Calculated properties

r²SCAN+rVV10 gives wurtzite Al0.75Sc0.25N with Ti on 8.33% of the cation sites and C on 8.33% of the anion sites (stress-free, one quasi-random Al32Sc12Ti4C4N44 cell) (remark: this method missed its lab check) an optical permittivity perpendicular to c of 5.37 and an optical permittivity along c of 5.80.